{"formula": "Sc4AsSe2S", "sg": "P2/m", "xc": "r²SCAN", "dip position in the reflection spectrum [nm]": 540, "dip reflectance [%]": 18}